PBEsol on r2SCAN geometries run on rhodium silicide (RhSi) (space group #62), vacancy-assisted Re migration, Rh sublattice, paired with V_Rh, lattice parameters b < a < c (remark: not checked against measurements; activation energies built on it missed their lab check) finished: migration energy along [010] = 3.00 eV, upper bound on the migration barrier within the (001) plane = 3.16 eV, upper limit on the migration energy for diffusion in all three dimensions = 4.05 eV, E_saddle,max (solute hops) − E_min (solute–vacancy pair) = 3.00 eV
r2SCAN run on Mo3Si (space group Pm-3n), V migration by the vacancy mechanism, on Mo's site, paired with a vacancy of Mo (remark: not checked against measurements; activation energies built on it missed their lab check) finished: barrier to long-range 3D migration = 3.03 eV, E_saddle,max (solute hops) − E_min (solute–vacancy pair) = 3.03 eV